With r2SCAN+rVV10 with PBEsol's Born charges and ε∞, we obtain for Ti-site co-substituted BaTiO$_3$ perovskite (1 Zn + 2 Ta, 8-f.u. cell) (most stable configuration found, fully relaxed cell, monoclinic Cm, pseudocubic a ≤ b ≤ c, monodomain, constant strain, T = 0 K) (remark: this method missed its lab check; the cell is polar, so this may be a frozen ferroelectric's response) a smallest principal value of the zero-frequency dielectric tensor of 47.5, a second-largest eigenvalue of the total (electronic + ionic) dielectric tensor of 66.1 and a static relative permittivity ε$_r$ (maximum principal value) of 73.6.
Calculations on a SrHfO$_3$-based perovskite alloy with 1 Na on the Sr sublattice and 1 F on the O sublattice per 8 formula units (most stable configuration found, fully relaxed, Pm symmetry, pseudocubic a ≤ b ≤ c, clamped single-domain values at 0 K) with DFT-LDA (remark: the same calculation in r2SCAN+rVV10 missed its lab check) yield a smallest principal value of the zero-frequency dielectric tensor of 24.1, a second-largest eigenvalue of the total (electronic + ionic) dielectric tensor of 26.5 and a static relative permittivity ε$_r$ (maximum principal value) of 29.1.
Calculations on Ca-deficient perovskite CaTiO$_3$ with 1 Ca-site vacancy and 2 Ca-site Bi per 8 f.u. (most stable configuration found, fully relaxed, Pm symmetry, pseudocubic a ≤ b ≤ c, clamped single-domain values at 0 K) with DFT-LDA (remark: the same calculation in r2SCAN+rVV10 missed its lab check; the perovskite cell's tilts and polarity may come from its cation order; the cell is polar, so this may be a frozen ferroelectric's response; r2SCAN+rVV10 overestimates undoped CaTiO3's permittivity) yield a smallest principal value of the zero-frequency dielectric tensor of 114, a second-largest eigenvalue of the total (electronic + ionic) dielectric tensor of 140 and a static relative permittivity ε$_r$ (maximum principal value) of 152.
With DFT (PBEsol), we obtain for perovskite CaTiO3 with 2 Bi for Ca and 2 Sc for Ti in 8 formula units (one quasi-random cell, stress-free, space group P1, pseudocubic axes a ≤ b ≤ c, single domain at 0 K and fixed strain) (remark: the same calculation in r2SCAN+rVV10 missed its lab check; the perovskite cell's tilts and polarity may come from its cation order; the cell is polar, so this may be a frozen ferroelectric's response; r2SCAN+rVV10 overestimates undoped CaTiO3's permittivity) a smallest principal value of the zero-frequency dielectric tensor of 66.7, a second-largest eigenvalue of the total (electronic + ionic) dielectric tensor of 69.7 and a static relative permittivity ε$_r$ (maximum principal value) of 97.5.
With r2SCAN+rVV10 with PBEsol's Born charges and ε∞, we obtain for In-substituted CaTiO$_3$ perovskite (2 In replacing Ti, 1 O vacancy, 8-f.u. cell) (minimum-energy configuration among those sampled, fully optimized, P1 symmetry, a ≤ b ≤ c in pseudocubic notation, monodomain, clamped-cell response at 0 K) (remark: this method missed its lab check; the cell is polar, so this may be a frozen ferroelectric's response; r2SCAN+rVV10 overestimates undoped CaTiO3's permittivity) a smallest principal value of the zero-frequency dielectric tensor of 52.2, a second-largest eigenvalue of the total (electronic + ionic) dielectric tensor of 72.4 and a static relative permittivity ε$_r$ (maximum principal value) of 78.4.
With r2SCAN+rVV10 with PBEsol's Born charges and ε∞, we obtain for perovskite CaTiO3 with 1 Zn for Ti and 2 Ta for Ti in 8 formula units (lowest arrangement found, stress-free, space group P1, pseudocubic axes a ≤ b ≤ c, single domain at 0 K and fixed strain) (remark: this method missed its lab check; the cell is polar, so this may be a frozen ferroelectric's response; r2SCAN+rVV10 overestimates undoped CaTiO3's permittivity) a smallest principal value of the zero-frequency dielectric tensor of 58.1, a second-largest eigenvalue of the total (electronic + ionic) dielectric tensor of 136 and a static relative permittivity ε$_r$ (maximum principal value) of 175.
Calculations on Ba-substituted BaZrO$_3$ perovskite (1 Ba replacing Zr, 1 O vacancy, 8-f.u. cell) (minimum-energy configuration among those sampled, fully optimized, P1 symmetry, a ≤ b ≤ c in pseudocubic notation, monodomain, clamped-cell response at 0 K) with DFT (PBEsol) (remark: the same calculation in r2SCAN+rVV10 missed its lab check; the cell is polar, so this may be a frozen ferroelectric's response) yield a smallest principal value of the zero-frequency dielectric tensor of 33.7, a second-largest eigenvalue of the total (electronic + ionic) dielectric tensor of 43.0 and a static relative permittivity ε$_r$ (maximum principal value) of 50.2.
With DFT-LDA, we obtain for a (110) SrTiO$_3$/SrSnO$_3$ perovskite SL (1/1 stacking of cation planes, stress-free, space group P21, pseudocubic axes a ≤ b, single domain, 0 K, fixed strain) (remark: the same calculation in r2SCAN+rVV10 missed its lab check; omits the quantum motion that keeps real SrTiO3 non-polar) a smallest principal value of the zero-frequency dielectric tensor of 25.4, a second-largest eigenvalue of the total (electronic + ionic) dielectric tensor of 26.5 and a static relative permittivity ε$_r$ (maximum principal value) of 31.2.